Calculated properties

Al2Ga5P4As3 (R3m), germanium-for-aluminum substitution (next to 1 As and 3 P), substitution level 1/6
functional: r²SCAN+D3(BJ)-ATM
calculated widest gap near the Fermi level: 0.947 eV
calculated gap between filled and empty levels: 0.000 eV

AgCu4NiIr (Cm)
functional: DFT (r2SCAN)
density: 11.53 g/cm³
mean distance to the nearest neighbour: 2.497 Å
lattice constant a: 8.840 Å
lattice constant b: 2.612 Å
lattice constant c: 7.654 Å
β of the conventional cell: 92.72 °